Q: What does r²SCAN give for potassium zinc antimonide (K4ZnSb2) (No. 166) (biaxially strained by +2% in the (10-10) plane)?
A: The mean atomic volume is 44.1 Å^3/atom.

Task: estimate the GGA-PBEsol result for ordered Ta5Mo0.5W0.5 (No. 12) (biaxially strained by -0.75% in the (001) plane) (remark: without LO-TO splitting).
Answer: ω_max(Γ) 204 cm-1

Task: estimate the GGA-PBEsol result for the Ag-Zn compound Ag4Zn (No. 71).
Answer: mean atomic volume 16.1 Å^3/atom

Task: estimate the r²SCAN result for Sr2Mo4SiGe3C2 (No. 107).
Answer: density 6.727 g/cm3, average nearest-neighbor distance 2.384 Å, unit cell dimension a 5.965 Å, cell parameter along the c axis 11.50 Å, average distance from Si to its 5 nearest neighbors 2.584 Å and average distance from Ge to its 5 nearest neighbors 2.642 Å

Task: estimate the HSE result for Ba2Ca2Au4As3P (No. 8) (3 GPa).
Answer: mean atomic volume 23.3 Å^3/atom

Task: estimate the r²SCAN result for the Zr-Ti-Zn compound ZrTiZn (No. 123).
Answer: electronic density of states near the Fermi level (within about 0.2 eV) 0.950 states/eV per atom, direction-averaged Drude plasma frequency 3.463 eV, bare in-plane plasma frequency ωp,ab 3.780 eV, Drude plasma energy ħω_p along the c axis 2.724 eV, direction-averaged ρλ 12.83 10⁻¹⁶ Ω m² and product of resistivity and electron mean free path in the ab plane 10.93 10⁻¹⁶ Ω m²

Task: estimate the DD-RSH-CAM result for LiBrF2 (No. 166).
Answer: theoretical bandgap 4.74 eV

Q: What does DFT-LDA give for BiSbTe2S (No. 10)?
A: The mean atomic volume is 29.4 Å^3/atom.